Computed values

HSEsol run on zinc-blende niobium nitride finished: calculated electronic band gap = 0.00 eV; vs measured: NbN (δ, cubic, Fm-3m): band gap 0 eV (a metal, no gap)
HSE06@PBE run on rock-salt sodium bromide finished: calculated electronic band gap = 5.17 eV; vs measured: band gap 7.5 eV (NaCl structure)
GW (G₀W₀@PBE) run on Ge4S2SeTe in Pm, +2% biaxial strain in the (001) plane finished: calculated electronic band gap = 1.09 eV
optB86b-vdW run on Ge₂SiN₄ in Cc, No. 9, +2.4% shear strain between [100] and [010] finished: calculated electronic band gap = 2.31 eV
HSE06@PBE run on RbNaH₂O₂ in Pm, No. 6, -3% uniaxial strain along [001] finished: calculated electronic band gap = 4.37 eV
HSE06+D3(BJ) run on GeSSe in C2, No. 5, C2 order finished: calculated electronic band gap = 2.65 eV
PBE0 run on BiIn₂GaO₆ in R3, No. 146 finished: calculated electronic band gap = 3.87 eV
HSE06 hybrid DFT run on PbSnCl6 in Pmma finished: calculated electronic band gap = 0.00 eV
GGA-PBEsol run on LuYO₃ in P3m1, No. 156 finished: calculated electronic band gap = 4.15 eV
GGA-PBE run on Mo6AgS8 in R-3, +1.5% uniaxial strain along [1-100] finished: calculated electronic band gap = 0.00 eV; vs measured: unstrained Mo6AgS8 (Chevrel, R-3): band gap 0 eV (a metal, no gap)
GW (G₀W₀@LDA) run on InAlPAs in P3m1, No. 156, -2.4% biaxial strain in the (0001) plane finished: calculated electronic band gap = 0.81 eV
HSE03 run on Mg₂CrSO₈ in Amm2, No. 38 finished: calculated electronic band gap = 3.51 eV
HSE06@PBE run on SnZnO₂ in P4mm, No. 99 finished: calculated electronic band gap = 1.57 eV
WC run on MnCoPdNi in Pmm2, No. 25, -3% biaxial strain in the (001) plane finished: calculated electronic band gap = 0.00 eV
DFT-LDA run on Ti2SSe3, sheet, +1.5% uniaxial strain in its plane, at right angles to a shortest lattice vector, other dimensions held finished: calculated electronic band gap = 0.00 eV
PBE+D4 run on aluminum antimonide finished: calculated electronic band gap = 1.21 eV; vs measured: band gap 1.6 eV (300 K)
PBE0 run on RbGeBrI₂ in Cm, No. 8, +3.6% uniaxial strain along [001], other dimensions held finished: calculated electronic band gap = 2.19 eV
GGA-PBE run on PbGe₂Te₃ in P-3m1, No. 164 finished: calculated electronic band gap = 0.50 eV
GGA-PBEsol run on ordered Si₀.₅Ge₀.₂₅Sn₀.₂₅ in P-6m2, No. 187, +1.2% biaxial strain in the (0001) plane finished: calculated electronic band gap = 0.00 eV
DFT-LDA run on PbSiGe2 in P3m1 finished: calculated electronic band gap = 0.00 eV
GGA-PBEsol run on Cu₂NiSn in Pm, No. 6, +1% uniaxial strain along [100] finished: calculated electronic band gap = 0.00 eV
GGA-PBEsol run on Cs₂CuAsBr₆ in P4/mmm, No. 123 finished: calculated electronic band gap = 0.00 eV
r2SCAN meta-GGA run on CaSc2HfO6 in R32 finished: calculated electronic band gap = 3.47 eV
r2SCAN meta-GGA run on GeSc₂Se₂Te₂ in I-4m2, No. 119, -2.4% biaxial strain in the (001) plane finished: calculated electronic band gap = 0.42 eV